DFT (PBEsol) predicts that ScAg5 in C2/m has an electronic DOS in a window of about ±0.2 eV centered on the Fermi energy of 0.457 states/eV per atom, a Hill shear modulus of 33.85 GPa, a Hill-averaged Young's modulus of 92.09 GPa, a Poisson's ratio (Voigt–Reuss–Hill average) of 0.360, a speed of sound (longitudinal, polycrystalline) of 4.066 km/s and a transverse sound velocity v_t of the polycrystalline aggregate of 1.900 km/s.
r2SCAN meta-GGA predicts that Ta2Se3 in P21/m (+3% biaxial strain in the (001) plane, other dimensions held) has an electronic DOS in a window of about ±0.2 eV centered on the Fermi energy of 0.413 states/eV per atom, an E_strain of 15.73 meV/atom and an average of the two in-plane principal stresses (tension taken as positive) of 3.799 GPa.
AM05 predicts that TaW2Al6 in C222, orthorhombic has an electronic DOS in a window of about ±0.2 eV centered on the Fermi energy of 0.719 states/eV per atom.
r2SCAN+rVV10 predicts that CoNi3GeSi3 in R3, rhombohedral (-3% biaxial strain in the (0001) plane) has an electronic DOS in a window of about ±0.2 eV centered on the Fermi energy of 0.332 states/eV per atom, an E_strain of 22.05 meV/atom and an average of the two in-plane principal stresses (tension taken as positive) of -10.87 GPa.
r2SCAN meta-GGA gives V2MoNi in P4/mmm, tetragonal an electronic DOS in a window of about ±0.2 eV centered on the Fermi energy of 1.240 states/eV per atom and a mean magnitude of the group velocity on the Fermi surface of 2.399 10⁵ m/s.
MVS gives Pd3Au4 in Immm, orthorhombic an electronic DOS in a window of about ±0.2 eV centered on the Fermi energy of 0.346 states/eV per atom.
HSE06 hybrid DFT predicts that Hf2Ni2Au in P4/mbm, tetragonal (-2% biaxial strain in the (100) plane) has an electronic DOS in a window of about ±0.2 eV centered on the Fermi energy of 0.329 states/eV per atom, an E_strain of 13.47 meV/atom and an average of the two in-plane principal stresses (tension taken as positive) of -6.978 GPa.
DFT (PBEsol) gives Sc4Pt3Zn in P4/mmm (+1.6% biaxial strain in the (001) plane, other dimensions held) an electronic DOS in a window of about ±0.2 eV centered on the Fermi energy of 0.577 states/eV per atom and an average of the two in-plane principal stresses (tension taken as positive) of 4.251 GPa.
DFT (PBEsol) predicts that theta-TaN in P-6m2 (+2.25% shear strain between [1-100] and [11-20]) has an electronic DOS in a window of about ±0.2 eV centered on the Fermi energy of 0.031 states/eV per atom, an E_strain of 3.844 meV/atom and a stress in shear of 5.238 GPa.
r2SCAN+D3(BJ) gives TaTi2Se4Te2 in P3m1, trigonal (-1% biaxial strain in the (0001) plane) (remark: doubtful: the average over energy may be far from the value at the Fermi level itself, and can even change the other way) an electronic DOS in a window of about ±0.2 eV centered on the Fermi energy of 0.684 states/eV per atom.
r2SCAN meta-GGA predicts that La2Cr2CSi2 in I4/mmm, tetragonal (at 2 GPa) has an electronic DOS in a window of about ±0.2 eV centered on the Fermi energy of 0.693 states/eV per atom.
DFT (PBEsol) predicts that WRu3 in Imm2, orthorhombic (-4.5% uniaxial strain along [001], other dimensions held) has an electronic DOS in a window of about ±0.2 eV centered on the Fermi energy of 0.752 states/eV per atom, a mean magnitude of the group velocity on the Fermi surface of 5.124 10⁵ m/s, an E_strain of 57.49 meV/atom and a uniaxial tensile stress (negative in compression) of -30.81 GPa.
DFT (PBEsol) predicts that Cs2ZnCl3F2 in Amm2, orthorhombic (-0.5% uniaxial strain along [010]) has an electronic DOS in a window of about ±0.2 eV centered on the Fermi energy of 0.879 states/eV per atom, an E_strain of 0.050 meV/atom and a uniaxial tensile stress (negative in compression) of -0.071 GPa.
DFT-LDA predicts that Cd2Hg2S3Te in Pmmm, orthorhombic has an electronic DOS in a window of about ±0.2 eV centered on the Fermi energy of 0.259 states/eV per atom.
DFT-LDA predicts that Sc2FeCo3 in R-3m (+1.6% biaxial strain in the (0001) plane, other dimensions held) has an electronic DOS in a window of about ±0.2 eV centered on the Fermi energy of 1.036 states/eV per atom, a spin polarization near E_F of -13.03 % and a highest spin magnetic moment among all atomic sites of 1.606 Bohr magnetons.
DFT-LDA predicts that Y4Ag3Hg in P4/mmm, tetragonal has an electronic DOS in a window of about ±0.2 eV centered on the Fermi energy of 0.774 states/eV per atom.